Computed values

Compound  Space group  Theory  Result
MoKF6  Immm  r2SCAN+U  absolute value of eQV_zz/h at the molybdenum nucleus 9.31 MHz; highest ν_NQR(Mo) 2.79 MHz
GaMnRu2  P4/mmm  r²SCAN  absolute value of eQV_zz/h at the manganese nucleus 4.83 MHz; highest ν_NQR(Mn) 1.45 MHz; zz component of the Ga electric-field-gradient tensor in its principal axis system 1.96 ×10²¹ V/m²; electric field gradient asymmetry η at the gallium nucleus 0.00; absolute value of eQV_zz/h at the gallium nucleus 8.12 MHz; highest ν_NQR(Ga) 4.06 MHz